A neutral vacancy on the platinum sublattice in CmPt₂ (space group Fd-3m, no. 227) (24-atom host supercell) was studied in DFT-r2SCAN, where its mean density of states in a window of roughly ±0.4 eV centred on EF equals 0.509 states/eV per atom, its electron spin polarization in an energy window around EF equals 6.33 %, its cell spin magnetic moment equals 56.62 μB and its maximum local spin moment equals 6.607 μB.
TaTi₄Ge₃ (space group I4/mcm, no. 140) was studied in BEEF-vdW, where its mean density of states in a window of roughly ±0.4 eV centred on EF equals 0.858 states/eV per atom.
Substitutional mercury on the gallium site in GaCoU (space group P-62m, no. 189) (dopant: Hg, 11.1%) was studied in BEEF-vdW, where its mean density of states in a window of roughly ±0.4 eV centred on EF equals 1.441 states/eV per atom, its electron spin polarization in an energy window around EF equals 47.50 %, its cell spin magnetic moment equals 13.3 μB and its maximum local spin moment equals 1.815 μB.
A neutral rhodium-on-aluminum antisite in AlRh₃ (space group P4/mbm, no. 127) (32-atom host supercell) was studied in DFT-HSE06, where its mean density of states in a window of roughly ±0.4 eV centred on EF equals 0.590 states/eV per atom.